First-principles data

formula  space group  functional  average volume per atom [Å³/atom]
intermetallic Nb2GaAl3  R-3m  r2SCAN+SOC  15.6